AlGeO3 [P-31m]
functional: a search for surface states (r2SCAN+rVV10)
calculated surface Eg with a semi-local functional: 0.00 eV

Ag2SnTeSe2 [Cmc2_1, no. 36]
functional: a search for surface states (r2SCAN+rVV10)
remark: a narrow gap among heavy atoms, without spin-orbit coupling
calculated surface Eg with a semi-local functional: 0.24 eV

Sn3WO6 (tin tungsten oxide) [C2/c, no. 15]
functional: a search for surface states (r2SCAN)
calculated surface Eg with a semi-local functional: 2.25 eV

CdPt2Se3 [P-3m1]
functional: a search for surface states (r2SCAN, from the crystal's gap and with no slab)
remark: with no slab calculated
calculated surface Eg with a semi-local functional: 0.00 eV

HgCd2S3 [Cc]
functional: a search for surface states (r2SCAN+rVV10)
remark: may differ on a face or cut of like energy
calculated surface Eg with a semi-local functional: 0.82 eV

Cu2CdGeTe3Se [Cm, no. 8]
functional: a search for surface states (r2SCAN+rVV10)
remark: a narrow gap among heavy atoms, without spin-orbit coupling
calculated surface Eg with a semi-local functional: 0.11 eV

intermetallic RuGa2 [Fddd, no. 70]
functional: a search for surface states (r2SCAN)
remark: may differ on a face or cut of like energy
calculated surface Eg with a semi-local functional: 0.00 eV

InGa3Sb4 [P-43m]
functional: a search for surface states (r2SCAN+rVV10)
calculated surface Eg with a semi-local functional: 0.19 eV

Ag2CdGeTe2Se2 [C2, no. 5]
functional: a search for surface states (r2SCAN+rVV10)
remark: may differ on a face or cut of like energy; a narrow gap among heavy atoms, without spin-orbit coupling
calculated surface Eg with a semi-local functional: 0.32 eV

Ba4Lu6O13 (barium lutetium oxide) [Iba2, no. 45]
functional: a search for surface states (r2SCAN)
remark: may differ on a face or cut of like energy
calculated surface Eg with a semi-local functional: 2.44 eV

ZrAsTe [Immm]
functional: a search for surface states (r2SCAN, from the crystal's gap and with no slab)
remark: with no slab calculated
calculated surface Eg with a semi-local functional: 0.00 eV

LaY3Sc4O12 (lanthanum yttrium scandium oxide) [Pm, no. 6]
functional: a search for surface states (r2SCAN)
calculated surface Eg with a semi-local functional: 4.27 eV

BaMg3GeN4 [P-1, no. 2]
functional: a search for surface states (r2SCAN)
remark: may differ on a face or cut of like energy
calculated surface Eg with a semi-local functional: 1.69 eV

ZnInAsSe [Pmn2_1, no. 31]
functional: a search for surface states (r2SCAN+rVV10)
calculated surface Eg with a semi-local functional: 0.66 eV

HgZn2Te2S [Cmc2_1, no. 36]
functional: a search for surface states (r2SCAN+rVV10)
remark: may differ on a face or cut of like energy
calculated surface Eg with a semi-local functional: 1.10 eV

Pr2GeS [R-3m]
functional: a search for surface states (r2SCAN, from the crystal's gap and with no slab)
remark: with no slab calculated; 4f levels left out
calculated surface Eg with a semi-local functional: 0.00 eV